First-principles data

| Formula | System | Functional | Remark | Result |
|---|---|---|---|---|
| amorphous TiO2 at a coverage of 4.1 OH/nm² after conversion of one O-H* site to O-Ru(CO)3(tmm·H)* by Ru(tmm)(CO)3 with no gaseous byproduct | reaction Ru(CO)3(tmm·H)* + H2 → RuH(CO)3(tmm·H)* + H* (with that H on an atom that held the fragment, and then RuC7H8O3 leaves to the gas), 1.46 nm² surface unit cell, gas-phase pressure of 10 Pa | transition-state theory on optB88-vdW//r²SCAN+rVV10 | not checked against measurements; one patch of a glass that a learned potential made | Arrhenius activation energy of desorption of the gaseous product (250 °C) 0.94 eV; log10 of the rate constant of desorption of the gaseous product in s⁻¹ (250 °C) 9.5 |
| amorphous Al2O3 surface bearing 7.2 OH groups per nm² | reaction O-H* + AlMe2(OiPr) → O-AlMe2* + iPrOH (AlMe2(OiPr) = isopropoxodimethylaluminium) at a full inhibitor layer of (dimethylamino)trimethylsilane (bound by SiMe3(NMe2) + H* → SiC3H9* + C2H7N; 2.7 per nm²), less one molecule per cell,, 1.11 nm² surface unit cell, gas-phase pressure of 10 Pa | transition-state theory on rev-vdW-DF2//r²SCAN+rVV10 | not checked against measurements; one patch of a glass that a learned potential made; the slab has a lower form; with estimated vibrations | Arrhenius activation energy of desorption of the gaseous product (250 °C) 0.59 eV; log10 of the rate constant of desorption of the gaseous product in s⁻¹ (250 °C) 12.3; log10 of the reaction probability per collision (250 °C) 0.0 |
| amorphous SiO2 surface bearing 4.1 OH groups per nm² | reaction OH* + MeSH → SMe* + H2O (MeSH = methanethiol), 1.45 nm² surface unit cell, gas-phase pressure of 10 Pa | transition-state theory on optB88-vdW//r²SCAN+rVV10 | not checked against measurements; one patch of a glass that a learned potential made; the reference surface relaxed to a lower form; the slab has a lower form | Arrhenius activation energy of desorption of the gaseous product (250 °C) 0.35 eV; log10 of the rate constant of desorption of the gaseous product in s⁻¹ (250 °C) 11.7 |
| amorphous HfO2 surface bearing 6.7 OH groups per nm² | reaction OH* + iPrOH → OiPr* + H2O (iPrOH = isopropanol), 1.19 nm² surface unit cell, gas-phase pressure of 10 Pa | transition-state theory on rev-vdW-DF2//r²SCAN+rVV10 | not checked against measurements; one patch of a glass that a learned potential made | Arrhenius activation energy of desorption of the gaseous product (250 °C) 0.76 eV; log10 of the rate constant of desorption of the gaseous product in s⁻¹ (250 °C) 8.8 |